Computed values

TiAl<sub>5</sub> in No. 65 by r²SCAN → lattice constant a 3.937 Å, lattice constant b 12.43 Å, lattice constant c 3.868 Å
InAu<sub>2</sub>SbBi<sub>2</sub> in No. 8 by GGA-PBEsol → lattice constant a 8.248 Å, lattice constant b 4.736 Å, lattice constant c 8.542 Å, density 11.01 g/cm³, mean distance to the nearest neighbour 2.897 Å, mean distance from In to its 4 nearest neighbours 2.860 Å
MoAl5 in R-3c, Pt substituting for Mo, 1 in 8 by r²SCAN → lattice constant a 4.886 Å, lattice constant c 26.38 Å, mean distance from the doped site to its 12 nearest neighbours 2.795 Å, change in volume per atom -0.052 %
SrAu<sub>4</sub>As<sub>2</sub> in No. 136 by r²SCAN → lattice constant a 8.200 Å, lattice constant c 4.318 Å
ZrTa<sub>2</sub>Ir<sub>9</sub> in No. 123 by r²SCAN → lattice constant a 3.918 Å, lattice constant c 11.75 Å
RuNi in P3m1, Cu substituting for Ni (site 3 of 4), 6.25% Cu by r²SCAN → lattice constant a 2.639 Å, lattice constant c 16.22 Å, mean distance from the doped site to its 12 nearest neighbours 2.582 Å, change in volume per atom 0.300 %
Ba<sub>5</sub>In<sub>4</sub>S<sub>7</sub>Te<sub>4</sub> in No. 44, point defect Sr<sub>Ba</sub> (site 1 of 3), Sr doping level: 10% by HSE → lattice constant a 4.381 Å, lattice constant b 39.44 Å, lattice constant c 7.396 Å, mean distance from the doped site to its 6 nearest neighbours 3.157 Å, change in volume per atom -0.890 %
B2PSb in R3m by r²SCAN → lattice constant a 3.475 Å, lattice constant c 34.05 Å
Ru<sub>2</sub>AlP in No. 63 by r²SCAN → lattice constant a 3.080 Å, lattice constant b 11.93 Å, lattice constant c 5.858 Å, density 8.025 g/cm³, mean distance to the nearest neighbour 2.416 Å, shortest distance between two atoms 2.348 Å
Na<sub>3</sub>CoO<sub>2</sub> in No. 136 by HSE → lattice constant a 9.363 Å, lattice constant c 4.623 Å, density 2.620 g/cm³, mean distance to the nearest neighbour 2.037 Å, shortest distance between two atoms 1.751 Å
MnFeNi6 in P4/mmm by GGA-PBEsol → lattice constant a 3.497 Å, lattice constant c 14.02 Å
RbH2SeI in Pmma, #51, K-for-Rb substitution, 1 in 8 by HSE → lattice constant a 10.19 Å, lattice constant b 5.181 Å, mean distance from the doped site to its 10 nearest neighbours 3.811 Å